{"compound": "amorphous SiO2 with a surface OH concentration of 4.1 per nm²", "system": "reaction O-H* + (O)2AlEt* → (O)3Al* + C2H6 (later ligand exchange; following O-H* + AlEt3 → O-AlEt2* + C2H6 and then O-H* + O-AlEt2* → (O)2AlEt* + C2H6; the grafted Al is bonded to two O of the surface), cell cross-section 1.45 nm² parallel to the surface", "method": "rev-vdW-DF2//r2SCAN+rVV10", "remark": "r2SCAN+rVV10 missed its lab check on barriers; may be largely strain; one patch of a glass that a learned potential made", "reaction barrier [eV]": 1.38}
{"compound": "H/Si(001)-(2×1) with rebonded SB-type steps", "system": "reaction Si2H6(g) + H* → SiH3* + SiH4(g) (exchange with a surface group; the molecule's Si atom gives one of its own H atoms to the leaving group, and takes the surface's) at a surface Si atom that is rebonded to a step, cell cross-section 4.73 nm² parallel to the surface", "method": "ωB97M-V//r2SCAN+rVV10", "remark": "not checked against measurements", "E_a from the adsorbed state [eV]": 1.92, "apparent activation energy (TS relative to the separated reactants) [eV]": 1.39, "energy barrier of the reverse surface reaction, from adsorbed products [eV]": 1.99, "overall barrier height, largest energy difference between any state and a later, higher one, counting desorption [eV]": 1.92}
{"compound": "germanium monolayer on silicon (001)-(2×1), hydrogen-passivated away from the reaction site", "system": "reaction SiH2* → Si* + H2(g) (elimination from an adsorbed fragment; the group's H leaves with one of its own H atoms) bridging the two atoms of one dimer (Ge and Ge), cell cross-section 2.36 nm² parallel to the surface", "method": "r2SCAN+rVV10", "remark": "not checked against measurements; a higher saddle may lie on the way", "reaction barrier [eV]": 1.81, "energy barrier of the reverse surface reaction, from adsorbed products [eV]": 0.24}